First-principles data

4H-carborundum, magnesium-titanium pair (MgSi–TiSi), kk configuration on Si sites, total magnetic moment 2 μ_B for q = 0 and 1 μ_B for q = -1 | r2SCAN (remark: the spin is unsure; from an extrapolated curve; such barriers missed their lab check, and real ones can be far lower) | Eb,p (classical, CC diagram, q = -1 before capture) 0.04 eV
ruthenium monoaluminide (RuAl) (Pm-3m, cubic), vacancy-mediated migration of tantalum, starting from Ta_Ru + V_Ru, lowest-energy pair with Ta moved to the Al site | RPBE on r2SCAN geometries (remark: the same calculation in r2SCAN missed its lab check; an upper bound) | extrinsic diffusion activation energy (fixed vacancy concentration) 1.92 eV